r2SCAN+rVV10//rev-vdW-DF2 predicts that the reaction Ru(EtCp)* + O* → Ru(cyclo[C(CH2CH3)CCHCHCH])* + OH* on Ru(10-15) (remark: the same calculation in rev-vdW-DF2 missed its lab check; the barrier may be far too high, as the path may not begin at the reactant's lowest pose) has an energy barrier measured from the isolated adsorbed reactants of 1.66 eV. r2SCAN+rVV10 predicts that In-doped wurtzite AlN (16.7% of cations replaced), dopants in full columns along [0001] (stress-free, Al40In8N48 cell, single domain) (remark: not checked against measurements) has a C11 of 367 GPa, a C12 of 137 GPa, a C13 of 106 GPa, a C33 of 360 GPa and a C44 of 106 GPa. PBEsol ΔSCF on r2SCAN+rVV10 geometries gives a C atom (in C2H2; bonded to H and C, and to Si of the surface) of reacted C2H2 (turned into C2H3O (with OH from the slab, on Si)) on (101) surface of α-cristobalite SiO2 with a single-silanol density of 4.9 nm⁻² (coverage 0.61 per nm²) (remark: not checked against measurements; other products may be lower) a chemical shift ΔEb of the C 1s photoelectron line, referred to C attached to H and a second C in gas-phase C2H2 of -1.82 eV. ωB97M-V/SMD//B3LYP-D4 with 12 explicit outer waters predicts that the aqueous species Cu(C3H5NO2S)(H2O)⁻ (T-shaped, singlet, ligand bound by 1 amine N and 1 thiol S; ligand, in any protonation state: L-cysteinate) has a total IAO charge on the outer water molecules of -0.35 e. PBE0-D3(BJ)//ωB97X-D3(BJ) gives the gas-phase dissociation GaF3(SMe2) → GaF2(SMe2) + F (remark: not checked against measurements) a BDE at 0 K of 5.35 eV. ωB97M-V//ωB97X-D3(BJ) gives the gas-phase ion-pair formation e⁻ + InMeF2 → InMeF⁺ + F⁻ + e⁻ (remark: not checked against measurements) a thermochemical onset at 0 K of 8.61 eV. ωB97X-D3(BJ) predicts that the gas-phase TS connecting the reactants MoOCl4 and Si(CH3)(OSiH3)3 with the products MoO(CH3)Cl3 and SiCl(OSiH3)3 (singlet path; second reactant: a molecular model of a methyl; surface modeled: a low-k organosilicate) has a forming Si–Cl bond length of 2.75 Å and a forming-bond Si-Cl Mayer BO of 0.37. rev-vdW-DF2 gives NiCl2* + H* → NiCl* + HCl* on NiAl(110) (Al/Ni termination) (remark: this method missed its lab check) an energy barrier measured from the isolated adsorbed reactants of 1.47 eV. ωB97X-D3(BJ) gives gaseous SiFI2⁺ (singlet, cation of: fluorodiiodosilyl radical) an ω_1 (harmonic, 6 modes in ascending order) of 94 cm^-1, an ω_2 (harmonic, 6 modes in ascending order) of 207 cm^-1, an ω_3 (harmonic, 6 modes in ascending order) of 221 cm^-1, an ω_4 (harmonic, 6 modes in ascending order) of 300 cm^-1, an ω_5 (harmonic, 6 modes in ascending order) of 583 cm^-1 and an ω_6 (harmonic, 6 modes in ascending order) of 1011 cm^-1. ωB97M-V/C-PCM//B3LYP-D4 predicts that the aqueous cleavage of the Si-As bond of Si(OH)3-AsH2 (a cluster model of arsenic-doped silicon) by HF (3 further explicit waters, etchant at 1 mol/L, an alternative to the lowest path found, associative path) (remark: this method missed its lab check) has a free energy of activation ΔG_act (25 °C, max. rise from reactants or any prior minimum) of 64.3 kJ mol⁻¹. r2SCAN on r2SCAN+rVV10 geometries gives a vacuum-separated ZrO2 (111) slab containing 5 cation layers and constructed from the monoclinic structure (space group P21/c) (with 1 × (O replaced by 2 Cl) on each face per 49 Å² cell) (remark: not checked against measurements) a surface energy per unit area (mean of both faces, relative to the crystal and free HCl and H2O at 0 K) of 0.85 J m⁻², a relative energy (references: monoclinic P21/c bulk, free HCl and free H2O, 0 K) of 263.4 meV per cation, a reaction energy ΔEr of the pristine film with HCl, releasing H2O, per O replaced by 2 Cl (negative if favourable) of -1.500 eV and an absolute vacuum-level difference between the two surfaces of 0.37 eV. TASK on r2SCAN geometries gives crystalline silicon (Fd-3m) with 2.3×10²⁰ cm⁻³ of indium impurities occupying 0.463% of the lattice sites (periodic array of neutral dopants, at the undoped r2SCAN lattice, no spin-orbit coupling) (remark: the same calculation in HSE06 missed its lab check) an optical effective mass of holes m*_opt of 0.337 m0 and a bare free-carrier plasmon energy of 0.969 eV. r2SCAN-D4//PBE0-D3(BJ) predicts that the gas-phase reaction As(OMe)3 + NH3 → As(NH2)(OMe)2 + MeOH (remark: not checked against measurements; the barrier from the reactants' complex may be much higher) has an enthalpy of activation at 298 K (one step, relative to separated reactants) of 109.3 kJ mol⁻¹. rev-vdW-DF2 gives MoI2* → MoI* + I* on the Mo/N-terminated β-Mo2N(001) surface (remark: this method puts whole depositions too far uphill; the program warned about an electronic state) a ΔrE for separately adsorbed species of -0.14 eV. ωB97M-V//ωB97X-D3(BJ) predicts that the gas-phase dissociative ionization e⁻ + RhCp(CO)(PMe3) → RhCp(CO) + PMe3⁺ + 2 e⁻ (remark: not checked against measurements; a ground state's spin is unsure) has a thermochemical onset at 0 K of 10.26 eV. HSE06 (partly with r2SCAN force constants) + T-matrix and Boltzmann transport predicts that an arsenic dopant on a gallium site in alpha-Ga2O3 (#167) (charge +2, no free-carrier scattering, 1e20 defects/cm³) (remark: the same calculation in r2SCAN missed its lab check on dopants that give free carriers; the defect's scattering is probably a little low) has a mean inverse phonon lifetime at 1.5 THz from defect-induced force-constant changes alone of 0.66 ns⁻¹, a mean inverse phonon lifetime at 2 THz from defect-induced force-constant changes alone of 2.8 ns⁻¹, a mean inverse phonon lifetime at 3 THz from defect-induced force-constant changes alone of 31 ns⁻¹, a mean inverse phonon lifetime at 4 THz from defect-induced force-constant changes alone of 62 ns⁻¹, a mean inverse phonon lifetime at 6 THz from defect-induced force-constant changes alone of 51 ns⁻¹ and a mean inverse phonon lifetime at 8 THz from defect-induced force-constant changes alone of 88 ns⁻¹. harmonic transition-state theory on optB88-vdW//rev-vdW-DF2 gives the reaction TiCpCl3* → Ti(cyclo[CCHCHCHCH])Cl3* + H* on Si-terminated TiSi(210) (axes b < c < a) (remark: the same calculation in rev-vdW-DF2 missed its lab check on barriers; the barrier may be too low, as DFT didn't follow the whole path) a lg(k_fwd/s⁻¹) at 200 °C of 1.8, a lg(k_fwd/s⁻¹) at 300 °C of 3.7, a lg(k_fwd/s⁻¹) at 400 °C of 5.1 and a log10 of the reactive sticking probability at 300 °C of 0.0. LAK on r2SCAN geometries gives an O atom (bonded to 3 In; 3.08 Å from the defect) at interstitial H (charge +1; as a hydroxyl; nearest metals In at 2.6 Å, Ga at 2.6 Å, In at 2.8 Å, In at 3.1 Å and In at 3.1 Å) in non-crystalline In–Ga–Zn oxide with [In]:[Ga]:[Zn] = 3:2:1 (remark: such values missed their lab check; a learned potential made the glass; includes a lasting rearrangement of the glass) a C_Q(¹⁷O) of 2.05 MHz. HSE06 predicts that oxygen vacancy (V_O) in amorphous indium gallium zinc oxide with In:Ga:Zn = 2:1:1 (mean over 3 sites with 2 In + 2 Zn around the O site, Fermi level at the conduction band minimum, against ½O2) (remark: a learned potential made the glass; not checked against measurements; some of its traps are shallow in r2SCAN, and may ionise in a larger cell) has an energy of formation for charge state 0 of 3.65 eV. r2SCAN predicts that a rock-salt ZrN(001) barrier layer of 4 atomic planes between fcc Ir(111) leads (listed from the bottom up, matched at 5:3:5 surface cells, strained by up to 1.8%, each crystal's close-packed rows turned from the last one's by 14° then 14°, the two leads aligned) (remark: an idealized interface) has a d between underlying iridium and ZrN of 2.69 Å, a closest Ir-N approach between the lower Ir and the ZrN of 3.21 Å and a closest Ir-Zr approach between the lower Ir and the ZrN of 2.70 Å. r2SCAN gives an O vacancy with added H near the interface of SiO2 on the polar faces of GaN (0.7 Å into the amorphous SiO2 from interface 1, the Ga face, (0001), of GaN against SiO2) (remark: one site in one model; a metastable level in HSE06; includes a wider rearrangement of the stack; the same calculation in HSE06 missed its lab check) a thermodynamic charge transition level ε(0/-1) referenced to the GaN valence band maximum of 1.82 eV. PBE0-D3(BJ) predicts that the gas-phase reaction La(iBu)Cl2 → LaCl2 + iBu (remark: not checked against measurements) has a bond dissociation enthalpy (BDE) at 298 K of 272.0 kJ mol⁻¹ and a ΔS(298 K, 1 bar) for the reaction of 179 J/(mol K). transition-state theory on rev-vdW-DF2//r2SCAN+rVV10 gives the reaction PH3(g) + H* → PH2* + H2(g) (exchange with a surface group; the two bonds swap partners) at a surface Ge atom on H-covered Ge(110) (1.36 nm² cell) (remark: not checked against measurements) a decadic logarithm of the rate per available site in 1/s, from the gas phase over the barrier, at 1 Torr and 300 °C of -12.6, a decadic logarithm of the rate per available site in 1/s, from the gas phase over the barrier, at 1 Torr and 400 °C of -10.3 and a decadic logarithm of the rate per available site in 1/s, from the gas phase over the barrier, at 1 Torr and 500 °C of -8.5. scalar-relativistic r2SCAN gives a two-atom system of uncharged Rb and Cd in free space (lowest electronic state found, spin-unrestricted) a net number of unpaired spins at a separation of 0.7 Å of 3, a net number of unpaired spins at a separation of 0.8 Å of 1, a net number of unpaired spins at a separation of 0.9 Å of 1, a net number of unpaired spins at a separation of 1 Å of 1, a net number of unpaired spins at a separation of 1.1 Å of 1 and a net number of unpaired spins at a separation of 1.2 Å of 1. rev-vdW-DF2 gives CCN on Ir(111) (remark: this method missed its lab check) a formation energy E_f with respect to gaseous CH4, NH3 and H2 of 3.62 eV. scalar-relativistic r2SCAN gives a two-atom system of uncharged Ni and Ta in free space (lowest electronic state found, the interaction energy over the bare nuclei's repulsion) (remark: not checked against measurements) a Coulomb screening function at an internuclear distance of 0.35 Å of 0.0869, a Coulomb screening function at an internuclear distance of 0.4 Å of 0.0668, a Coulomb screening function at an internuclear distance of 0.45 Å of 0.0523, a Coulomb screening function at an internuclear distance of 0.5 Å of 0.0415, a Coulomb screening function at an internuclear distance of 0.6 Å of 0.0266 and a Coulomb screening function at an internuclear distance of 0.7 Å of 0.0168. r2SCAN predicts that oxygen at the coincidence-lattice interface of rhodium (111) with the (0001) face of β-phase Si3N4 (substituting for Rh 0.2 Å from the interface plane, one solute atom per 1.56 nm², matched at 25:3 surface cells, rotated by 30°, Si3N4 strained by 2% and 2%) (remark: not checked against measurements; an idealized interface, with no sites tried inside the Si3N4; the solute relaxes over 1 Å off that site) has an impurity segregation energy, bulk Rh interstitial site as zero (negative = exothermic segregation) of -2.39 eV. B2GP-PLYP-D3(BJ)//ωB97X-D3(BJ) predicts that gaseous RhCl(NH2) (name: amidochlororhodium) (remark: not checked against measurements; a ground state's spin is unsure; spin-contaminated) has an IP_vert of 9.27 eV and an electron affinity at the fixed neutral geometry of 1.81 eV. transition-state theory on HSE06-D3(BJ) on r2SCAN+rVV10 geometries gives a free-standing h-BN monolayer with one N vacancy and one Ar atom on its surface (the relaxed defect's two sides differ, and one is called the upper) (remark: not checked against measurements; rough, by a factor of ten or more; no tunnelling) a log₁₀ of the per-pore translocation rate in s⁻¹ from gas at 25 °C and 1 bar of -142.0 and a log₁₀ of the per-pore translocation rate in s⁻¹ from gas at 400 °C and 1 bar of -59.7. r2SCAN predicts that antipolar orthorhombic (Pbca) ZrO2 doped with 6.25 cat.% Sc, charge-compensated by oxygen vacancies on 1.56% of the O sites (clamped to the polar phase's (111) plane at -2% biaxial strain, in its own lowest orientation, one quasi-random Zr30Sc2O63 cell) (remark: not checked against measurements) has a shortest lattice parameter of the pseudocubic cell of 5.021 Å, an intermediate pseudocubic lattice parameter of 5.071 Å and a longest pseudocubic lattice parameter of 5.223 Å. transition-state theory on ωB97M-V//PBE0-D3(BJ) predicts that the gas-phase reaction GaH2(hmds) → GaH + SiMe3(NHSiMe3) (hmds: bis(trimethylsilyl)amido) (remark: not checked against measurements) has a log10 of the high-pressure-limit rate constant in s⁻¹ at 200 °C of -13.9, a log10 of the high-pressure-limit rate constant in s⁻¹ at 300 °C of -9.1 and a log10 of the high-pressure-limit rate constant in s⁻¹ at 400 °C of -5.8. PBEsol ΔSCF on r2SCAN+rVV10 geometries gives a surface Ru atom (bonded to 6 Al and 4 Ru, and to Ga of the adsorbate; level with the adsorbate-free surface's top heavy atom; one of 2 alike) beside reacted GaEt3 (split into C2H5Ga (on Al and Ru) and 2 × C2H5 (on Ru)) on RuAl(110) (clean surface) (coverage 1.00 per nm²) (remark: its lab check passed, but had no case like this; other products may be lower) a Ru 3d5/2 chemical shift referenced to the substrate's own Ru 3d5/2 line of 0.00 eV.